Calculated properties

HfVO$_4$ (#31)
functional: PBEsol
formation enthalpy: -2.9 eV/atom

InGaAs$_2$ (#39)
functional: r2SCAN
formation enthalpy: -0.4 eV/atom